First-principles data

Calculations on tetragonal LaMg2Ge [No. 123] with DFT-r2SCAN yield a number of electrons in occupied 4p states per Ge atom of 3.3 and an occupied Ge 4p band centre relative to EF of -2.02 eV.
Calculations on tetragonal SrIn6Sn2 [No. 123] with DFT-r2SCAN yield a number of electrons in occupied 5p states per Sn atom of 3.0 and an occupied Sn 5p band centre relative to EF of -2.53 eV.
Calculations on BaSb2As [C2/m] with r²SCAN+rVV10 yield a number of electrons in occupied 4s states per As atom of 1.7, an occupied As 4s band centre relative to EF of -11.41 eV, a number of electrons in occupied 4p states per As atom of 3.5 and an occupied As 4p band centre relative to EF of -3.76 eV.
Calculations on trigonal Ce2N2H [No. 164] with DFT-r2SCAN yield a number of electrons in occupied 1s states per H atom of 1.2 and an occupied H 1s band centre relative to EF of -4.05 eV.
Calculations on La2Au2Bi [P4/mbm] with r²SCAN+rVV10 yield a number of electrons in occupied 5d states per La atom of 2.1, an occupied La 5d band centre relative to EF of -2.70 eV, a number of electrons in occupied 4f states per La atom of 0.2, an occupied La 4f band centre relative to EF of -2.20 eV, a number of electrons in occupied 5d states per Au atom of 9.5 and an occupied Au 5d band centre relative to EF of -5.15 eV.
Calculations on tetragonal La2Rh5P2 [No. 123] with DFT-r2SCAN yield a number of electrons in occupied 3p states per P atom of 3.4 and an occupied P 3p band centre relative to EF of -4.93 eV.
Calculations on monoclinic Pt3Au7 [No. 12] with DFT-r2SCAN yield a number of electrons in occupied 5d states per Pt atom of 9.2, an occupied Pt 5d band centre relative to EF of -2.32 eV, a number of electrons in occupied 5d states per Au atom of 9.7 and an occupied Au 5d band centre relative to EF of -4.11 eV.
Calculations on monoclinic Ni3GeP [No. 8] with DFT-r2SCAN yield a number of electrons in occupied 3d states per Ni atom of 8.9, an occupied Ni 3d band centre relative to EF of -2.47 eV, a number of electrons in occupied 4s states per Ge atom of 1.5, an occupied Ge 4s band centre relative to EF of -9.57 eV, a number of electrons in occupied 4p states per Ge atom of 3.0 and an occupied Ge 4p band centre relative to EF of -4.25 eV.
With r²SCAN+U+rVV10, we obtain for monoclinic Cu3NiBr8 [No. 12] a number of electrons in occupied 3d states per Cu atom of 9.5, a band center ε_3d − E_VBM of occupied Cu states of -3.56 eV, a number of electrons in occupied 3d states per Ni atom of 8.3, a band center ε_3d − E_VBM of occupied Ni states of -3.64 eV, a number of electrons in occupied 4p states per Br atom of 5.4 and a band center ε_4p − E_VBM of occupied Br states of -2.33 eV.
With DFT-r2SCAN, we obtain for orthorhombic Cu5AuGe [No. 65] a number of electrons in occupied 3d states per Cu atom of 9.8, an occupied Cu 3d band centre relative to EF of -2.98 eV, a number of electrons in occupied 5d states per Au atom of 9.7, an occupied Au 5d band centre relative to EF of -4.86 eV, a number of electrons in occupied 4s states per Ge atom of 1.6 and an occupied Ge 4s band centre relative to EF of -8.84 eV.
With r²SCAN+U+rVV10, we obtain for monoclinic RbMnICl2 [No. 11] a number of electrons in occupied 3p states per Cl atom of 5.7 and a band center ε_3p − E_VBM of occupied Cl states of -1.95 eV.
With DFT-r2SCAN, we obtain for trigonal Y2AlF9 [No. 164] a number of electrons in occupied 4d states per Y atom of 0.9, a band center ε_4d − E_VBM of occupied Y states of -1.82 eV, a number of electrons in occupied 3p states per Al atom of 0.5, a band center ε_3p − E_VBM of occupied Al states of -2.89 eV, a number of electrons in occupied 2p states per F atom of 5.6 and a band center ε_2p − E_VBM of occupied F states of -1.28 eV.
With DFT-r2SCAN, we obtain for orthorhombic Pb2Ga2S5 [No. 61] a number of electrons in occupied 6s states per Pb atom of 1.9, a band center ε_6s − E_VBM of occupied Pb states of -6.90 eV, a number of electrons in occupied 6p states per Pb atom of 1.4, a number of electrons in occupied 4s states per Ga atom of 1.0, a band center ε_4s − E_VBM of occupied Ga states of -7.73 eV and a number of electrons in occupied 4p states per Ga atom of 1.7.
Calculations on Mn2Zn6Ga [Fmmm] with DFT-r2SCAN yield a number of electrons in occupied 3d states per Mn atom of 5.8, an occupied Mn 3d band centre relative to EF of -2.70 eV, a number of electrons in occupied 3d states per Zn atom of 10, an occupied Zn 3d band centre relative to EF of -7.80 eV, a number of electrons in occupied 4s states per Ga atom of 1.5 and an occupied Ga 4s band centre relative to EF of -7.08 eV.
With DFT-r2SCAN, we obtain for monoclinic La3Mg7Ag4 [No. 12] a number of electrons in occupied 5d states per La atom of 2.7, an occupied La 5d band centre relative to EF of -1.53 eV, a number of electrons in occupied 4f states per La atom of 0.1, an occupied La 4f band centre relative to EF of -1.13 eV, a number of electrons in occupied 4d states per Ag atom of 9.8 and an occupied Ag 4d band centre relative to EF of -5.24 eV.
Calculations on triclinic C11H10N2O4 [No. 2] with r²SCAN+rVV10 yield a number of electrons in occupied 2p states per N atom of 3.6 and a band center ε_2p − E_VBM of occupied N states of -6.50 eV.
With DFT-r2SCAN, we obtain for orthorhombic Nb2RhGa [No. 47] a number of electrons in occupied 4p states per Ga atom of 2.3 and an occupied Ga 4p band centre relative to EF of -3.32 eV.
Calculations on monoclinic La2Si3O9 [No. 12] with DFT-r2SCAN yield a number of electrons in occupied 5d states per La atom of 1.1, a band center ε_5d − E_VBM of occupied La states of -2.77 eV, a number of electrons in occupied 4f states per La atom of 0.2, a band center ε_4f − E_VBM of occupied La states of -1.73 eV, a number of electrons in occupied 3p states per Si atom of 0.9 and a band center ε_3p − E_VBM of occupied Si states of -4.82 eV.
Calculations on cubic ZrCoNiSn [No. 216] with DFT-r2SCAN yield a number of electrons in occupied 4d states per Zr atom of 3.3, an occupied Zr 4d band centre relative to EF of -3.03 eV, a number of electrons in occupied 3d states per Co atom of 7.8, an occupied Co 3d band centre relative to EF of -2.61 eV, a number of electrons in occupied 3d states per Ni atom of 8.9 and an occupied Ni 3d band centre relative to EF of -2.32 eV.
With DFT-r2SCAN, we obtain for cubic TaNb2Ru [No. 216] a number of electrons in occupied 5d states per Ta atom of 3.8, an occupied Ta 5d band centre relative to EF of -2.31 eV, a number of electrons in occupied 4d states per Nb atom of 4.3, an occupied Nb 4d band centre relative to EF of -2.11 eV, a number of electrons in occupied 4d states per Ru atom of 7.2 and an occupied Ru 4d band centre relative to EF of -2.92 eV.
With DFT-r2SCAN, we obtain for orthorhombic TaNiSi [No. 62] a number of electrons in occupied 5d states per Ta atom of 4.2, an occupied Ta 5d band centre relative to EF of -2.94 eV, a number of electrons in occupied 3d states per Ni atom of 8.8, an occupied Ni 3d band centre relative to EF of -2.68 eV, a number of electrons in occupied 3p states per Si atom of 3.1 and an occupied Si 3p band centre relative to EF of -4.34 eV.
Calculations on monoclinic RbBi [No. 14] with r²SCAN+rVV10 yield a number of electrons in occupied 4p states per Rb atom of 6.0, a band center ε_4p − E_VBM of occupied Rb states of -12.25 eV, a number of electrons in occupied 6s states per Bi atom of 1.8, a band center ε_6s − E_VBM of occupied Bi states of -10.23 eV, a number of electrons in occupied 6p states per Bi atom of 3.8 and a band center ε_6p − E_VBM of occupied Bi states of -1.63 eV.
With DFT-r2SCAN, we obtain for La2RuZn3 [R-3m] a number of electrons in occupied 3d states per Zn atom of 9.9 and an occupied Zn 3d band centre relative to EF of -7.21 eV.
Calculations on Pt2AsO6 [P42/mnm] with DFT-r2SCAN yield a number of electrons in occupied 5d states per Pt atom of 7.6, an occupied Pt 5d band centre relative to EF of -4.69 eV, a number of electrons in occupied 4s states per As atom of 1.0, an occupied As 4s band centre relative to EF of -10.69 eV, a number of electrons in occupied 4p states per As atom of 1.2 and an occupied As 4p band centre relative to EF of -7.82 eV.
Calculations on triclinic CdBiSb [No. 1] with r²SCAN+rVV10 yield a number of electrons in occupied 4d states per Cd atom of 10, an occupied Cd 4d band centre relative to EF of -9.10 eV, a number of electrons in occupied 6s states per Bi atom of 1.9, an occupied Bi 6s band centre relative to EF of -10.95 eV, a number of electrons in occupied 6p states per Bi atom of 3.3 and an occupied Bi 6p band centre relative to EF of -2.73 eV.
Calculations on Na4Y3PuSe8 [R-3m] with r²SCAN+rVV10 yield a number of electrons in occupied 4d states per Y atom of 1.8, a number of electrons in occupied 6d states per Pu atom of 2.1, a number of electrons in occupied 5f states per Pu atom of 5.3, a band center ε_5f − E_VBM of occupied Pu states of -0.56 eV, a number of electrons in occupied 4p states per Se atom of 4.8 and a band center ε_4p − E_VBM of occupied Se states of -2.49 eV.
Calculations on trigonal Ba3Lu2TcO9 [No. 164] with DFT-r2SCAN yield a number of electrons in occupied 5p states per Ba atom of 5.9, an occupied Ba 5p band centre relative to EF of -12.10 eV, a number of electrons in occupied 5d states per Lu atom of 1.3, an occupied Lu 5d band centre relative to EF of -3.32 eV, a number of electrons in occupied 4f states per Lu atom of 14 and an occupied Lu 4f band centre relative to EF of -2.43 eV.
With r²SCAN+rVV10, we obtain for rhombohedral Ti2AsSe2 [No. 166] a number of electrons in occupied 3d states per Ti atom of 2.8, an occupied Ti 3d band centre relative to EF of -2.97 eV, a number of electrons in occupied 4s states per As atom of 1.6, an occupied As 4s band centre relative to EF of -11.96 eV, a number of electrons in occupied 4p states per As atom of 3.9 and an occupied As 4p band centre relative to EF of -4.03 eV.
With DFT-r2SCAN, we obtain for orthorhombic NbNiPd2 [No. 59] a number of electrons in occupied 4d states per Nb atom of 4.2, an occupied Nb 4d band centre relative to EF of -3.00 eV, a number of electrons in occupied 3d states per Ni atom of 8.8, an occupied Ni 3d band centre relative to EF of -1.74 eV, a number of electrons in occupied 4d states per Pd atom of 9.2 and an occupied Pd 4d band centre relative to EF of -3.75 eV.
With DFT-r2SCAN, we obtain for orthorhombic barium plumbate a number of electrons in occupied 5p states per Ba atom of 5.9, a band center ε_5p − E_VBM of occupied Ba states of -10.36 eV, a number of electrons in occupied 6s states per Pb atom of 0.9, a band center ε_6s − E_VBM of occupied Pb states of -6.82 eV, a number of electrons in occupied 6p states per Pb atom of 0.9 and a band center ε_6p − E_VBM of occupied Pb states of -3.12 eV.
Calculations on orthorhombic Ba5Al2As6 [No. 55] with r²SCAN+rVV10 yield a number of electrons in occupied 5p states per Ba atom of 6.0, a band center ε_5p − E_VBM of occupied Ba states of -13.37 eV, a number of electrons in occupied 3p states per Al atom of 1.9, a number of electrons in occupied 4s states per As atom of 1.7, a band center ε_4s − E_VBM of occupied As states of -10.01 eV and a number of electrons in occupied 4p states per As atom of 4.4.
With DFT-r2SCAN, we obtain for tetragonal Pd9SnSb2 [No. 123] a number of electrons in occupied 4d states per Pd atom of 9.4, an occupied Pd 4d band centre relative to EF of -3.16 eV, a number of electrons in occupied 5s states per Sn atom of 1.4, an occupied Sn 5s band centre relative to EF of -8.03 eV, a number of electrons in occupied 5p states per Sn atom of 2.4 and an occupied Sn 5p band centre relative to EF of -4.59 eV.